DFT results

With transition-state theory on HSE06-D3(BJ)//r²SCAN+rVV10 with a ωB97M-V cluster correction, we obtain for the reaction GeH3Cl(g) → GeH3* + Cl* (dissociative adsorption) at the two atoms of one dimer (bare Si and bare Si) on otherwise passivated Si(001)-(2×1):H surface (in-plane supercell area of 2.36 nm²) (remark: r2SCAN+rVV10 missed its lab check on barriers) a base-10 logarithm of the forward reaction rate constant (s⁻¹) from the adsorbed complex at 1000 °C of 11.6. Calculations on the reaction O-H* + Hf(MeCp)2Me2 → O-Hf(MeCp)2Me* + CH4 (Hf(MeCp)2Me2 = dimethylbis(methylcyclopentadienyl)hafnium) on amorphous HfO$_2$ with 6.7 OH/nm² (supercell area 1.19 nm², p$_{gas}$ = 10 Pa) with transition-state theory on rev-vdW-DF2//r²SCAN+rVV10 (remark: this method missed its lab check on sticking probabilities; a higher saddle may lie on the way; an approximate top, which may be no true saddle; one patch of a glass that a learned potential made) yield a log10 of the reverse rate constant in s⁻¹ at 250 °C of -11.2 and a log10 γ (γ = reaction probability per collision) at 250 °C of -4.8. Calculations on V$_3$CP (space group Cmcm, #63) (r2SCAN-relaxed structure, a < c < b) with HSE06 + Boltzmann transport with a constant mean free path (remark: the same calculation in r2SCAN missed its lab check; so anisotropic that a polycrystal's value can lie far from the mean) yield an apparent charge-carrier density from the modulus of the mean Hall constant at 295 K of 4.09 ×10²² cm⁻³ and a Hall mobility per nanometre of carrier mean free path (T = 295 K) of 1.23 cm²/Vs. With LAK on r²SCAN geometries, we obtain for a Zn atom (bonded to 5 O; to 4 O without the defect; 3.24 Å from the defect) at an O vacancy (charge 0; the missing O was bonded to 4 In; nearest metals In at 1.7 Å, In at 1.9 Å, In at 2.1 Å, In at 2.6 Å and Zn at 3.2 Å) in amorphous 5:1:3 indium-gallium-zinc oxide (remark: such values missed their lab check; a learned potential made the glass; it may ionize in a larger cell) a ⁶⁷Zn quadrupolar coupling constant C_Q of 8.8 MHz.